Computed values

Compound & Symmetry & System & Functional & Remark & Result \\
\hline
perovskite SrTiO3 with 1 Mg and 2 Ta both substituting for Ti per 8 formula units & - & most stable configuration found, fully relaxed cell, P1 symmetry & r²SCAN+rVV10 & not checked against measurements; its symmetry isn't settled & mean bond length of Ti 1.952 Å; shortest bond of Ti 1.845 Å; effective coordination number of Ti 5.8; largest displacement of Ti from its ideal site 0.11 Å; largest displacement of O from its ideal site 0.32 Å \\
gaseous BH2(PH3) & - & name: dihydrido(phosphine)boron & binary-encounter-Bethe (BEB) theory on Hartree-Fock orbitals with an ωB97M-V threshold & not checked against measurements & total electron-impact ionization cross section at 8 eV 0.266 Å²; total electron-impact ionization cross section at 10 eV 0.715 Å²; total electron-impact ionization cross section at 12 eV 1.07 Å²; total electron-impact ionization cross section at 15 eV 1.91 Å²; total electron-impact ionization cross section at 20 eV 3.67 Å²; total electron-impact ionization cross section at 30 eV 6.09 Å² \\
diamond cubic Si & #227 & interstitial oxygen paired with interstitial fluorine, charge 0, spin 1/2, about Cs symmetry, nucleus: Si with 4 Si at 2.35 to 2.37 Å, 3.16 Å from the atom with the most spin, mean of 2 alike & HSE06 & this charge is never the stable one; the isotropic part lacks core polarization & isotropic ²⁹Si hyperfine coupling a -39.0 MHz; axial ²⁹Si hyperfine coupling b (A∥ = a + 2b) 1.52 MHz \\
Ir & #225 & W_Ir at the (111) intrinsic stacking fault & PBEsol on r²SCAN geometries & not checked against measurements & segregation energy (on the site nearest the fault plane, negative if bound) -0.264 eV \\
HfN & #225 & O at a vacancy trap on the N sublattice, O coordinated by 6 Hf, vacancy formation energy included, O referenced to O2 gas and removed N to elemental N & r²SCAN & not checked against measurements & solution energy (without zero-point energy) -0.92 eV; solution energy (with zero-point energy) -0.90 eV \\
Mo(110)-(2×1)-O (θ = 1/2, 3-fold hollow sites) & - & surface Mo atom (bonded to 2 O and 10 Mo, and to N of the adsorbate; 0.9 Å below the adsorbate-free surface's top heavy atom) beside adsorbed atomic N, adsorbed at an areal density of 0.89/nm² & r²SCAN on r²SCAN+rVV10 geometries & - & Bader charge of Mo (ground state) 0.96 e; Bader charge of Mo (with the core hole, counting its charge) 0.54 e \\
beta-Si3N4 & P63/m & Ge on Si's site next to a vacancy of N, on the N site with 3 Si neighbours at a mean 1.73 Å, net spin 1 μB at charge 0 and 0 μB at charge -1, in a metastable form at charge -1 & r²SCAN & - & mass-weighted displacement ΔQ between the charge states (0/-1) 2.46 amu^½ Å; largest displacement of an atom between the charge states (0/-1) 0.24 Å \\
gaseous TaF(OH) & - & name: fluoro(hydroxo)tantalum & binary-encounter-Bethe (BEB) theory on Hartree-Fock orbitals with an ωB97M-V threshold & not checked against measurements; Hartree-Fock's electronic state may differ from DFT's; a ground state's spin is unsure & peak total electron-impact ionization cross section 7.81 Å²; electron energy at the peak of the ionization cross section 80 eV \\